DFT results

| formula | symmetry | functional | result | experiment |
|---|---|---|---|---|
| ZnP2 | P43212 | r²SCAN | V/N 17.5 Å3/atom | - |
| ZrNb6 | R-3m | r²SCAN | ρ 8.25 g/cm3; E_hull (compound itself excluded from the hull) 52 meV per atom; crystal binding energy relative to isolated atoms 6.27 eV/atom; total DOS at the Fermi energy 1.42 per eV per atom | - |
| Li2PbO2 | P-3m1 | PBE | electron effective mass m* 0.63 m_0 | - |
| Li5Hg3 | P4/mmm | r²SCAN+rVV10 | V/N 17.3 Å3/atom | - |
| CsLaZnTe3 | Cmcm | HSE06 | calculated energy band gap 2.27 eV | band gap 2.12 eV (orthorhombic, approximate) |
| Li2Mg2TeO6 | C2/m | HSE06 | calculated smallest direct band-gap energy E_g,dir 5.51 eV | - |
| KTaMoO6 | R3m | LDA | ρ 5.88 g/cm3 | - |
| TiOI2 | Imm2 | optB86b-vdW | V/N 26.0 Å3/atom | - |